DFT results

Calculations on TiVB4 in P6/mmm, hexagonal (1 + 1 superlattice) with optB88-vdW yield a density of states N(E) averaged over approximately E_F ± 0.4 eV of 0.338 states/eV per atom, a direction-averaged ω_p of 5.408 eV, an ω_p (basal plane) of 5.553 eV, a Drude plasma frequency for light polarized along c of 5.105 eV, a direction-averaged ρλ of 9.011 10⁻¹⁶ Ω m² and a (ρλ)_ab of 8.390 10⁻¹⁶ Ω m².

Calculations on NbSSe in P3m1, trigonal with AM05 yield a density of states N(E) averaged over approximately E_F ± 0.4 eV of 0.720 states/eV per atom.